DFT results

Zn4Se3S in R3m / r²SCAN (remark: without LO-TO splitting) / ω_max(Γ): 315 1/cm
IrMnO6Zn in P-31c / r2SCAN+U (remark: without LO-TO splitting) / ω_max(Γ): 712 1/cm
INTh in P4/nmm / r2SCAN+rVV10 (remark: without LO-TO splitting) / ω_max(Γ): 571 1/cm
FeIrO6Sr in P312 / r2SCAN+U (remark: without LO-TO splitting) / ω_max(Γ): 707 1/cm
O2V in P-1 / r2SCAN+U (remark: without LO-TO splitting) / ω_max(Γ): 879 1/cm [lab value: O2V (low-temperature phase, P21/c): highest zone-centre phonon 710 cm⁻¹ (infrared-active, E perpendicular to a_m, infrared spectroscopy)]
AgIn3Sb2Te2 in P-4m2 / r2SCAN+rVV10 (remark: without LO-TO splitting) / ω_max(Γ): 184 1/cm
AlCuP2Se6 in R3 / r2SCAN+rVV10 (remark: without LO-TO splitting) / ω_max(Γ): 486 1/cm
Cs4KLiGa2F12 in R-3m / r²SCAN (remark: without LO-TO splitting) / ω_max(Γ): 566 1/cm
La2MgMoO6 in P-1 / r2SCAN+U (remark: without LO-TO splitting) / ω_max(Γ): 717 1/cm
O9P2Se2 in Cc / r²SCAN (remark: without LO-TO splitting) / ω_max(Γ): 1150 1/cm
Sr3Al2O6 in I4/mmm / r²SCAN (remark: without LO-TO splitting) / ω_max(Γ): 739 1/cm
Ca2MnTe3 in Cmcm / r2SCAN+rVV10 (remark: has imaginary modes; without LO-TO splitting) / ω_max(Γ): 225 1/cm
B2BaRh2 in I4/mmm / r²SCAN (remark: without LO-TO splitting) / ω_max(Γ): 534 1/cm
anti-Ruddlesden-Popper Ca4OSb2 in I4/mmm / r2SCAN+rVV10 (remark: without LO-TO splitting) / ω_max(Γ): 354 1/cm
C14 Laves phase Au2K in P63/mmc / r²SCAN (remark: without LO-TO splitting) / ω_max(Γ): 158 1/cm
Al2S2Se2Sr in Cccm / r2SCAN+rVV10 (remark: without LO-TO splitting) / ω_max(Γ): 488 1/cm